DFT results

MgZnTe2 (R3m), (11-20) facet, 8.8 Å thick; PW91; VBM depth below vacuum 5.56 eV